α-quartz SiO2 [P3221], C on O's site next to Ge on Si's site, charge -1, spin 1/2, about C1 symmetry, nucleus: O with 2 Si at 1.59 to 1.63 Å, 2.76 Å from the atom with the most spin / DD-PBE0 on HSE06 geometries / isotropic ¹⁷O hyperfine coupling a: -6.28 MHz / axial ¹⁷O hyperfine coupling b (A∥ = a + 2b): -1.24 MHz / quadrupole coupling eQVzz/h of ¹⁷O: -5.24 MHz / net spin on the atom (in its Voronoi cell): 0.007 electrons
o-hafnium oxide [Pca21], Hf vacancy (V_{Hf}), charge -3, spin 1/2, about C1 symmetry, nucleus: O with 4 Hf at 2.16 to 2.27 Å and 1 O at 2.20 Å, 2.2 Å from the atom with the most spin / HSE (remark: this charge is never the stable one; the electron may be partly the host's own) / isotropic ¹⁷O hyperfine coupling a: -53.8 MHz / axial ¹⁷O hyperfine coupling b (A∥ = a + 2b): -29.7 MHz / quadrupole coupling eQVzz/h of ¹⁷O: -2.37 MHz / field-gradient asymmetry η: 0.65 / net spin on the atom (in its Voronoi cell): 0.173 electrons / net s spin on the atom (in its PAW sphere): 0.008 electrons